Calculated properties

Within ωB97X-D3(BJ), gaseous Mo(NtBu)Br2⁻ (quartet, anion of: dibromo(tert-butylimido)molybdenum) (remark: a ground state's spin is unsure) is found to have a Mo–N distance of 1.754 Å, a Mo–Br distance (center to ligand) of 2.543 Å, an angle subtended at Mo by two Br atoms of 110 °, a Br-Mo-N bond angle (min.) of 120 ° and a maximum Br–Mo–N valence angle of 121 °. Within ωB97X-D3(BJ), the transition state of the gas-phase silylation Mo((CH3)3CN)2(N(CH3)2)2 + Si2H6 → Mo((CH3)3CN)2(N(CH3)2)(SiH3) + SiH3N(CH3)2 (S = 0 pathway) is found to have a length of the breaking Mo–N bond of 2.19 Å, a Mayer bond order for the Mo-N bond being cleaved of 0.41, a length of the breaking Si–Si bond of 2.53 Å, a Mayer bond order for the silicon–silicon bond being cleaved of 0.62, an incipient Mo–Si bond distance of 2.79 Å and a BO_Mayer(Mo–Si) of the forming bond of 0.51. Within ωB97X-D3(BJ), gaseous Mo(NH2)2⁺ (quartet, cation of: diamidomolybdenum) is found to have a Mo–N distance (center to ligand) of 1.883 Å and an angle subtended at Mo by two N atoms of 113 °. Within ωB97X-D3(BJ), the gas-phase reaction MoOF4 + Si(NH2)(OSiH3)3 → MoO(NHSi(OSiH3)3)F3 + HF (second reactant: a molecular model of an amino group on oxide; surface modeled: silicon oxynitride) (remark: the new group bends back onto the metal, which a surface may not allow) is found to have a length of the newly formed Mo–N bond in the first product of 1.92 Å, a Mayer bond order of the new Mo-N bond in the first product of 1.11 and a Hirshfeld stockholder charge on the first product's molybdenum atom of 1.01 e. Within ωB97X-D3(BJ), gaseous Mo(NCMe)⁺ (sextet, rearranged, cation of: (acetonitrile)molybdenum) is found to have a Mo–N distance of 2.129 Å. Within PBE0-D3(BJ), gaseous Mo((CH3)3CN)2Cl2 is found to have a central Mo to ligand N bond distance of 1.712 Å, a central Mo to ligand Cl bond distance of 2.289 Å, a Knizia IAO charge on the central Mo atom of 1.28 e and a Bader charge of the central Mo atom of 2.20 e. the transition state of the gas-phase reaction Mo(N(CH3)2)4 + SiH3OH → Mo(N(CH3)2)3(OSiH3) + HN(CH3)2 (singlet path; second reactant: a molecular model of a lone silanol, in its smallest model; surface modeled: silica) was studied in ωB97X-D3(BJ), where its length of the breaking Mo–N bond equals 2.06 Å, its Mayer bond order for the Mo-N bond being cleaved equals 0.74, its length of the breaking H–O bond equals 1.10 Å, its Mayer bond order for the H-O bond being cleaved equals 0.63, its incipient Mo–O bond distance equals 2.47 Å and its BO_Mayer(Mo–O) of the forming bond equals 0.27. Within ωB97X-D3(BJ), the gas-phase ligand exchange Mo(N(CH3)2)4 + BH3 → MoH(N(CH3)2)3 + BH2N(CH3)2 is found to have a distance between the Mo and N atoms of the reacting bond in the first reactant of 1.93 Å, a Mo–N Mayer bond order in the first reactant (reacting bond) of 0.96, a q_Hirshfeld(Mo) in the first reactant of 0.64 e, a r(B-H) for the reacting bond of reactant 2 of 1.20 Å, a second-reactant Mayer bond order for the B–H bond that undergoes reaction of 0.98 and a charge on the boron centre in the second reactant by Hirshfeld partitioning of 0.18 e. gaseous Mo(NtBu)Me2⁺ (doublet, cation of: (tert-butylimido)dimethylmolybdenum) was studied in ωB97X-D3(BJ), where its Mo–N distance equals 1.654 Å, its Mo–C distance (center to ligand) equals 2.057 Å, its angle subtended at Mo by two C atoms equals 109 ° and its carbon–molybdenum–nitrogen angle equals 101 °. A pair of substitutional molybdenum (replacing aluminum) and interstitial nitrogen atoms in aluminium (space group Fm-3m) (supercell with 108 lattice sites) was studied in DFT (r2SCAN), where its d(Mo–N) in the lowest-energy structure found equals 4.29 Å. the gas-phase conversion of MoO2Cl2 to MoO2(NH2NH)Cl via protonolysis by N2H4 with release of HCl was studied in ωB97X-D3(BJ), where its length of the newly formed Mo–N bond in the first product equals 1.94 Å, its Mayer bond order of the new Mo-N bond in the first product equals 1.21, its Hirshfeld stockholder charge on the first product's molybdenum atom equals 0.87 e, its r_H–Cl (new bond in product 2) equals 1.28 Å and its Mayer bond index for the H-Cl bond formed in the second product equals 0.99. gaseous Mo(NtBu)F⁺ (triplet, cation of: (tert-butylimido)fluoromolybdenum) was studied in ωB97X-D3(BJ), where its Mo–N distance equals 1.658 Å, its Mo–F distance equals 1.843 Å and its fluorine–molybdenum–nitrogen angle equals 111 °. Within ωB97X-D3(BJ), gaseous Mo(NtBu)Br2⁺ (doublet, cation of: dibromo(tert-butylimido)molybdenum) is found to have a Mo–N distance of 1.652 Å, a Mo–Br distance (center to ligand) of 2.333 Å, an angle subtended at Mo by two Br atoms of 118 ° and a bromine–molybdenum–nitrogen angle of 106 °. the gas-phase ligand substitution of MoCl5 with SiH3N(CH3)2, giving Mo(N(CH3)2)Cl4 and releasing SiH3Cl was studied in ωB97X-D3(BJ), where its length of the newly formed Mo–N bond in the first product equals 1.84 Å, its Mayer bond order of the new Mo-N bond in the first product equals 1.39, its Hirshfeld stockholder charge on the first product's molybdenum atom equals 0.70 e, its r_Si–Cl (new bond in product 2) equals 2.05 Å, its Mayer bond index for the Si-Cl bond formed in the second product equals 1.13 and its partial atomic charge of silicon in the second product (Hirshfeld method) equals 0.34 e. Within ωB97X-D3(BJ), gaseous Mo(NtBu)2(OH)⁺ (singlet, cation of: bis(tert-butylimido)(hydroxo)molybdenum) is found to have a Mo–N distance (center to ligand) of 1.697 Å, a Mo–O distance of 1.862 Å, an angle subtended at Mo by two N atoms of 109 °, a N-Mo-O bond angle (min.) of 106 ° and a maximum N–Mo–O valence angle of 108 °. the product complex of the gas-phase reaction MoCl5 + Si(NH2)3 → MoCl4 + SiCl(NH2)3 (triplet; second reactant: a molecular model of a K centre, which is a threefold Si with an unpaired electron; surface modeled: silicon nitride) was studied in ωB97X-V, where its r(Mo–N) for the extra bond linking the two reactants equals 2.31 Å, its Mayer bond index of the additional Mo–N bond joining the two reactants equals 0.41, its Hirshfeld partial charge summed over the first reactant's atoms equals -0.44 e and its α minus β electron population on the first reactant's atoms equals 1.94. Within ωB97X-D3(BJ), the gas-phase reaction MoOF4 + cyclo[NHSiH2NHSiH2] → MoO(cyclo[NSiH2NHSiH2])F3 + HF (second reactant: a molecular model of a silazane ring of two Si; surface modeled: silicon nitride) is found to have a length of the newly formed Mo–N bond in the first product of 1.87 Å, a Mayer bond order of the new Mo-N bond in the first product of 1.14, a Hirshfeld stockholder charge on the first product's molybdenum atom of 1.04 e, a r_H–F (new bond in product 2) of 0.93 Å and a Mayer bond index for the H-F bond formed in the second product of 0.97. Within ωB97X-D3(BJ), the gas-phase reaction Mo(N(CH3)2)4 + SiH3NHSiH3 → Mo(N(SiH3)2)(N(CH3)2)3 + HN(CH3)2 (second reactant: a molecular model of an imide bridge; surface modeled: silicon nitride) is found to have a distance between the Mo and N atoms of the reacting bond in the first reactant of 1.93 Å, a Mo–N Mayer bond order in the first reactant (reacting bond) of 0.96, a q_Hirshfeld(Mo) in the first reactant of 0.64 e, a r(H-N) for the reacting bond of reactant 2 of 1.01 Å and a second-reactant Mayer bond order for the H–N bond that undergoes reaction of 0.91. Within ωB97X-D3(BJ), the gas-phase ligand substitution of MoCl4 with SiH3N(CH3)2, giving Mo(N(CH3)2)Cl3 and releasing SiH3Cl is found to have a length of the newly formed Mo–N bond in the first product of 1.86 Å, a Mayer bond order of the new Mo-N bond in the first product of 1.20, a Hirshfeld stockholder charge on the first product's molybdenum atom of 0.61 e, a r_Si–Cl (new bond in product 2) of 2.05 Å, a Mayer bond index for the Si-Cl bond formed in the second product of 1.13 and a partial atomic charge of silicon in the second product (Hirshfeld method) of 0.34 e. gaseous [Mo(NMe2)4]2 was studied in PBE0-D3(BJ), where its distance from the central Mo to the ligand N atom equals 1.933 Å, its IAO net atomic charge on the central molybdenum atom equals 1.11 e, its QTAIM charge on the central Mo equals 1.90 e and its distance between the two central atoms equals 6.680 Å. Within ωB97X-D3(BJ), the gas-phase conversion of MoCl5 to Mo(NH2NH)Cl4 via protonolysis by N2H4 with release of HCl is found to have a length of the newly formed Mo–N bond in the first product of 1.97 Å, a Mayer bond order of the new Mo-N bond in the first product of 1.65, a Hirshfeld stockholder charge on the first product's molybdenum atom of 0.67 e, a r_H–Cl (new bond in product 2) of 1.28 Å and a Mayer bond index for the H-Cl bond formed in the second product of 0.99. gaseous Mo(NH2)4 (name: tetraamidomolybdenum) was studied in ωB97X-D3(BJ), where its Mo–N distance (center to ligand) equals 1.929 Å, its smallest N–Mo–N valence angle equals 108 ° and its ∠(N–Mo–N)_max equals 112 °. gaseous Mo(NtBu)Me (name: (tert-butylimido)(methyl)molybdenum) was studied in ωB97X-D3(BJ), where its Mo–N distance equals 1.723 Å, its Mo–C distance (center to ligand) equals 2.159 Å and its carbon–molybdenum–nitrogen angle equals 133 °. Within ωB97X-D3(BJ), gaseous Mo(NH2)2 (name: diamidomolybdenum) is found to have a Mo–N distance (center to ligand) of 1.971 Å and an angle subtended at Mo by two N atoms of 141 °.